Calculated properties

Ag3Ni3CoRu (space group P1) by DFT (r2SCAN) => net spin moment 0.72 Bohr magnetons per atom
AgBSe2, film with its surfaces parallel to the (110) planes, about 8 Å thick (on the ordered crystal's own axes), with Te for the outermost Se by sX-LDA => CBM depth below vacuum 3.92 eV
Sc2ZrPd (space group P4/mmm) by SevenNet-0 (machine-learned potential) (remark: doubtful: it relaxed to a cell whose proportions differ from the given one's by over 8%) => C44 19.47 GPa, VRH Poisson's ratio 0.398, v_L (polycrystal) 4.059 km s⁻¹, v_t (polycrystal) 1.671 km s⁻¹, elastic Debye temperature θ_D 203.3 K
AlZnCa4 (space group P4/mmm), neutral vacant Zn site (Va_{Zn}), 24-atom cell by r2SCAN+D3(BJ) => electronic density of states near the Fermi level (within about 0.4 eV) 0.742 states/eV per atom